slab of GaP(001)-2×2 with an adlayer of H atoms, reaction Zn(C2H5)2(g) + H* → ZnC2H5* + C2H6(g) (exchange with a surface group; the molecule's C atom bonds to the surface group's H atom, and the rest of the molecule stays on the surface) at a surface P atom, every dimer carrying one H, 1.18 nm² lateral cell by r²SCAN+rVV10 -> Δμ_z per cell at the TS relative to the surface before reaction (z along the outward normal) 0.02 e Å, Hirshfeld partial charge of the reacting P at the TS -0.06 e, Hirshfeld partial charge of the reacting H at the TS 0.00 e, Hirshfeld partial charge of the reacting Zn at the TS 0.34 e, Hirshfeld partial charge of the reacting C at the TS -0.15 e, Δμ_⊥ per cell after the step vs. the surface before it (positive outward, any gas product removed) 0.14 e Å